DFT results

formula; space group; functional; modulus of rigidity (Hill average) [GPa]; Young's modulus (Voigt–Reuss–Hill average) [GPa]; C11 [GPa]; C12 [GPa]; C13 [GPa]; C33 [GPa]
ordered ZnS0.75Te0.25; No. 156; PET-OMAD-S (machine-learned potential); 29.40; 76.88; 107.5; 50.26; 39.34; 126.9